At the r2SCAN+rVV10 level, the clean p(2×2)-reconstructed Ge(100) surface with asymmetric (buckled) dimers after uptake of 7.8 H atoms/nm² (1.28 nm² supercell) (remark: a rebuilt layer, which a real surface needn't reach; from a provisional projection) shows a baseline mean ICOHP per surviving Ge–Ge back bond, prior to modification, surface Ge that goes on to bond 1 added H of -4.86 eV and an ICOHP_avg,after of retained Ge–Ge back bonds for surface Ge coordinated by 1 added H of -5.07 eV.